{"compound": "a-InGaZnO₄ (cooling rate 270 K/ps)", "system": "O atom (bonded to 1 In and 2 Ga; 2.89 Å from the defect) at interstitial H (charge +1; as a hydroxyl; nearest metals Ga at 2.3 Å, Ga at 2.5 Å, In at 3.2 Å, Ga at 3.4 Å and In at 3.5 Å)", "method": "HSE06 on r2SCAN geometries", "remark": "such values missed their lab check; a learned potential made the glass; includes a lasting rearrangement of the glass", "¹⁷O NMR quadrupolar coupling parameter C_Q [MHz]": 5.70}